GGA-PBE predicts that a two-dimensional crystal of BiSbTeSe2 has an average nearest-neighbor distance of 2.898 Å, a thickness between the outermost atoms of 7.452 Å, a unit-cell edge length a of 4.208 Å, a b-axis lattice constant of 7.278 Å, a mean nearest-neighbour (NN) distance of tellurium for a coordination number of 3 of 3.079 Å and a mean nearest-neighbour (NN) distance of selenium for a coordination number of 3 of 2.917 Å.

GGA-PBE predicts that a (11-20) slab of BaPtSb (space group P-6m2) (9.2 Å film) has an average nearest-neighbor distance of 2.869 Å, a slab thickness between the outermost nuclei of 7.403 Å and a smallest interatomic separation of 2.598 Å.

GGA-PBE gives a (0 1 0) slab of ZrSn2 (space group Fddd) (4.8 Å film) an average nearest-neighbor distance of 2.981 Å, a slab thickness between the outermost nuclei of 4.006 Å and a smallest interatomic separation of 2.956 Å.

GGA-PBEsol predicts that a (11-20) slab of CoNiCu2Al6 (space group P3m1) (8.1 Å film) has an average nearest-neighbor distance of 2.391 Å, a slab thickness between the outermost nuclei of 6.212 Å and a smallest interatomic separation of 2.301 Å.

GGA-PBE gives a (1 0 0) slab of wurtzite-derived ZnSiN2 (10.6 Å film) an average nearest-neighbor distance of 1.775 Å, a slab thickness between the outermost nuclei of 9.074 Å and a smallest interatomic separation of 1.650 Å.

PBE+D3(BJ) gives a two-dimensional crystal of ZnI2O6 (space group P3) (2 layers) (remark: doubtful) an average nearest-neighbor distance of 1.866 Å and an average interlayer distance d of 4.655 Å.

GGA-PBEsol gives a (1 0 0) slab of In2GaP3 (space group Imm2) (8.1 Å film) an average nearest-neighbor distance of 2.405 Å, a slab thickness between the outermost nuclei of 6.591 Å and a smallest interatomic separation of 2.320 Å.

r²SCAN gives a (11-20) slab of ordered In0.5Ga0.5P (space group P3m1) (4.0 Å film) an average nearest-neighbor distance of 2.339 Å, a slab thickness between the outermost nuclei of 2.604 Å and a smallest interatomic separation of 2.286 Å.